First-principles data

When an O atom (in C2H7HfO3; bonded to C and Hf; accepting an H bond from O; one of 2 alike) of the adsorbed product of the step O-Hf(OMe)3* + H2O → O-Hf(OH)(OMe)2* + MeOH (earlier: Hf(OMe)4 monomer binds at O-H and loses OMe as MeOH) on α-cristobalite SiO2(101) with 4.9 single silanols per nm² (coverage 0.61 per nm²) is calculated with HSE06 ΔSCF on r2SCAN+rVV10 geometries (remark: its lab check passed, but had no case like this; the product may have lower forms), the oxygen 1s ionisation energy referred to the adsorbate-free surface's vacuum level after calibration against a single measured line is 537.16 eV and the O 1s BE shift from the substrate signal is -0.79 eV.

We ran RPBE ΔSCF on r2SCAN+rVV10 geometries on an O atom (in CH3O2S; bonded to S, and to 2 Co of the surface) of reacted MeSO3H (split into CH3O2S (on Co) and OH (on Co)) on bare (0001)-oriented cobalt surface (θ = 1.19 nm⁻²) (remark: its lab check passed, but had no case like this; other products may be lower) and found that its oxygen 1s electron binding energy below the Fermi level after calibration against a single experimental peak is 531.03 eV.

When an O atom (bonded to H and C) of intact adsorbed EtCOOH on bare, unpassivated (0001) surface of the α polymorph of Al₂O₃ (θ = 0.73 nm⁻²) is calculated with PBEsol ΔSCF on r2SCAN+rVV10 geometries (remark: at best metastable, as a reacted form is lower; less sure, as electrons probably drifted into a level that the hole pulls down), the oxygen 1s ionisation energy referred to the adsorbate-free surface's vacuum level after calibration against a single measured line is 540.93 eV and the O 1s BE shift from the substrate signal is 5.47 eV.

We ran HSE06 ΔSCF on r2SCAN+rVV10 geometries on a surface O atom (bonded to H and Hf, and to W of the adsorbate; donating an H bond to O; 0.1 Å above the adsorbate-free surface's top heavy atom) beside intact adsorbed WF6 on monoclinic HfO₂(-111) hydroxylated to 2.3 bridged and 2.3 terminal OH groups/nm² (θ = 0.76 nm⁻²) (remark: its lab check passed, but had no case like this) and found that its oxygen 1s ionisation energy referred to the adsorbate-free surface's vacuum level after calibration against a single measured line is 537.28 eV and its O 1s BE shift from the substrate signal is 2.08 eV.

We ran HSE06 ΔSCF on r2SCAN+rVV10 geometries on an O atom (bonded to C, and to Zr of the surface) of intact adsorbed acetic acid on clean monoclinic ZrO₂(-111) surface (θ = 0.75 nm⁻²) (remark: its lab check passed, but had no case like this; at best metastable, as a reacted form is lower) and found that its oxygen 1s ionisation energy referred to the adsorbate-free surface's vacuum level after calibration against a single measured line is 536.33 eV and its O 1s BE shift from the substrate signal is 1.15 eV.

We ran PBEsol ΔSCF on r2SCAN+rVV10 geometries on an O atom (bonded to C, and to Cu of the surface) of intact adsorbed CF3COOH on bare (111)-oriented copper surface (θ = 1.14 nm⁻²) (remark: its lab check passed, but had no case like this) and found that its oxygen 1s electron binding energy below the Fermi level after calibration against a single experimental peak is 532.26 eV.

We ran LAK ΔSCF on r2SCAN geometries on an O atom (bonded to 1 Al at 1.84 Å and 2 Hf at 2.02 to 2.15 Å; bonded to the added Al; 4.1 Å into the monoclinic HfO2(010) from the electrode's outer plane) at Al on Hf's site (3.3 Å into the monoclinic HfO2(010) from the electrode's outer plane) in a stack of TiN(001)/m-HfO₂(010)/TiN(001) stack with 3.7 extra O atoms per nm² (remark: atoms' shifts narrowly missed their lab check; one small model of the interface; the oxide's binding energies are probably too high) and found that its O 1s CEBE (zero at EF, scale calibrated to one measured line) is 530.52 eV.

We ran r2SCAN ΔSCF on r2SCAN+rVV10 geometries on a surface O atom (bonded to Zn, and to Si of the adsorbate; 0.1 Å above the adsorbate-free surface's top heavy atom) beside the adsorbed product of the step O-H* + SiMe3(NMe2) → O-SiMe3* + HNMe2 on hydroxylated w-ZnO(0001) with a bridging OH coverage of 5.6 nm⁻² (θ = 0.92 nm⁻²) (remark: its lab check passed, but had no case like this; the slab has an unscreened polarization field; the slab's own field lowers the top's lines by roughly 0.2 eV against the substrate's; the product may have lower forms) and found that its oxygen 1s ionisation energy referred to the adsorbate-free surface's vacuum level after calibration against a single measured line is 533.70 eV, its O 1s BE shift from the substrate signal is 0.43 eV and its initial-state contribution to the O 1s core-level shift relative to the substrate peak is -0.10 eV.

We ran PBEsol ΔSCF on r2SCAN+rVV10 geometries on an O atom (bonded to H and C, and to Ta of the surface) of intact adsorbed acetic acid on bare cubic TaN(100), distorted (coverage 0.65 per nm²) (remark: its lab check passed, but had no case like this; the thin slab distorts; the surface is metastable, as it has a lower form; the slab is probably too thin, so it may be 0.4 eV off; at best metastable, as a reacted form is lower) and found that its oxygen 1s electron binding energy below the Fermi level after calibration against a single experimental peak is 533.59 eV.

We ran LAK ΔSCF on r2SCAN geometries on an O atom (bonded to 3 Al at 1.78 to 1.91 Å; 5.0 Å into the amorphous Al2O3 from the electrode's outer plane) in a stack of Ru(0001)/a-Al₂O₃/Ru(0001) (remark: atoms' shifts narrowly missed their lab check; one small model of the interface; the stack has a lower, rebuilt form; the oxide's binding energies are probably too high) and found that its O 1s CEBE (zero at EF, scale calibrated to one measured line) is 531.07 eV.

When a surface O atom (bonded to 3 Mo, and to B of the adsorbate; 0.2 Å above the adsorbate-free surface's top heavy atom; one of 2 alike) beside reacted B2H6 (split into B2H5 (on Mo and O) and H (on Mo)) on O-covered Mo(110) (0.50 ML, threefold sites, 2×1) (θ = 0.89 nm⁻²) is calculated with r2SCAN ΔSCF on r2SCAN+rVV10 geometries (remark: its lab check passed, but had no case like this; other products may be lower), the oxygen 1s electron binding energy below the Fermi level after calibration against a single experimental peak is 531.42 eV.

We ran PBEsol ΔSCF on r2SCAN+rVV10 geometries on a surface O atom (bonded to 2 H and In; donating an H bond to Cl, donating an H bond to O; 0.3 Å above the adsorbate-free surface's top heavy atom) beside intact adsorbed ZrCl4 on amorphous InGaZnO4 with 6.9 OH per nm² (coverage 0.86 per nm²) (remark: its lab check passed, but had no case like this; one small patch, and a learned potential made the glass; the surface is metastable, as it has a lower form; a bond of the surface opens) and found that its oxygen 1s ionisation energy referred to the adsorbate-free surface's vacuum level after calibration against a single measured line is 537.62 eV and its O 1s BE shift from the substrate signal is 2.97 eV.

When an O atom (bonded to N, and to Si of the surface) of intact adsorbed N2O on pristine (010) facet of Pnma NiSi (smallest lattice constant b) (θ = 0.89 nm⁻²) is calculated with RPBE ΔSCF on r2SCAN+rVV10 geometries (remark: its lab check passed, but had no case like this; the thin slab distorts; the surface is metastable, as it has a lower form; at best metastable, as a reacted form is lower; a bond of the surface opens), the oxygen 1s electron binding energy below the Fermi level after calibration against a single experimental peak is 531.06 eV.

When an O atom (bonded to 2 O, and to Ru of the surface) of intact adsorbed O3 on Ru(0001) slab with H adatoms in threefold fcc sites at full monolayer coverage (θ = 0.99 nm⁻²) is calculated with PBEsol ΔSCF on r2SCAN+rVV10 geometries (remark: at best metastable, as a reacted form is lower; a bond of the surface opens), the oxygen 1s electron binding energy below the Fermi level after calibration against a single experimental peak is 533.30 eV.

When an O atom (bonded to O, and to 2 Rh of the surface) of intact adsorbed O2 on bare Rh(111) (coverage 1.01 per nm²) is calculated with PBEsol ΔSCF on r2SCAN+rVV10 geometries, the oxygen 1s electron binding energy below the Fermi level after calibration against a single experimental peak is 531.55 eV.

We ran PBEsol ΔSCF on r2SCAN+rVV10 geometries on an O atom (bonded to H and C, and to Ir of the surface; donating an H bond to O) of intact adsorbed hexafluoroacetylacetone (enol) on bare (111)-oriented iridium surface (θ = 0.98 nm⁻²) (remark: its lab check passed, but had no case like this) and found that its oxygen 1s electron binding energy below the Fermi level after calibration against a single experimental peak is 532.23 eV.

We ran r2SCAN ΔSCF on an added O atom (bonded to 6 W at 1.96 to 2.52 Å; 3.0 Å into the electrode from the electrode's outer plane that the polarization points towards) at interstitial O (3.0 Å into the electrode from the electrode's outer plane that the polarization points towards) in a stack of orthorhombic Hf0.5Zr0.5O2 between W(001) electrodes with 6.0 more O per nm² (remark: atoms' shifts narrowly missed their lab check; one small model of the interface; the stack has a lower, rebuilt form) and found that its O 1s CEBE (zero at EF, scale calibrated to one measured line) is 532.38 eV.

We ran r2SCAN ΔSCF on an O atom (bonded to 2 Si at 1.64 to 1.66 Å with an angle of 134°; 5.3 Å into the amorphous SiO2 from the electrode's outer plane) in a stack of amorphous SiO2 between TaN(001) electrodes with 4.0 more O per nm² (remark: atoms' shifts narrowly missed their lab check; one small model of the interface; the oxide's binding energies are probably too high) and found that its O 1s CEBE (zero at EF, scale calibrated to one measured line) is 532.47 eV.

We ran HSE06 ΔSCF on r2SCAN+rVV10 geometries on an O atom (in C4H8O; bonded to C, and to Si of the surface) of reacted butanal (inserted into a surface Si-Si bond) on Si(100)-2×1 surface saturated with H–Si–Si–OH dimers, all oriented the same way within a row (θ = 0.85 nm⁻²) (remark: other products may be lower) and found that its oxygen 1s ionisation energy referred to the adsorbate-free surface's vacuum level after calibration against a single measured line is 536.03 eV.

When an O atom (bonded to Ti of the surface) of reacted N2O (split into N2 (on Ti) and O (on Ti)) on bare (100) face of TiN (θ = 0.86 nm⁻²) is calculated with RPBE ΔSCF on r2SCAN+rVV10 geometries (remark: its lab check passed, but had no case like this; other products may be lower), the oxygen 1s electron binding energy below the Fermi level after calibration against a single experimental peak is 528.96 eV.

When an O atom (in OH; bonded to H, and to Si of the surface) of reacted atomic O (turned into OH (with H from the slab, on Si)) on fully H-covered 4H-SiC(0001) (one adatom on each surface Si site) (θ = 1.02 nm⁻²) is calculated with r2SCAN ΔSCF on r2SCAN+rVV10 geometries (remark: other products may be lower), the oxygen 1s ionisation energy referred to the adsorbate-free surface's vacuum level after calibration against a single measured line is 537.35 eV.

We ran HSE06 ΔSCF on r2SCAN+rVV10 geometries on a surface O atom (bonded to 4 Mg, and to Al of the adsorbate; 0.3 Å above the adsorbate-free surface's top heavy atom) beside intact adsorbed AlMe2Cl on bare (100) face of MgO (θ = 0.71 nm⁻²) (remark: its lab check passed, but had no case like this) and found that its oxygen 1s ionisation energy referred to the adsorbate-free surface's vacuum level after calibration against a single measured line is 534.76 eV and its O 1s BE shift from the substrate signal is 1.07 eV.

When an O atom (bonded to H and C, and to In of the surface) of intact adsorbed EtOH on bare InP(110) (coverage 0.68 per nm²) is calculated with HSE06 ΔSCF on r2SCAN+rVV10 geometries (remark: its lab check passed, but had no case like this), the oxygen 1s ionisation energy referred to the adsorbate-free surface's vacuum level after calibration against a single measured line is 538.04 eV.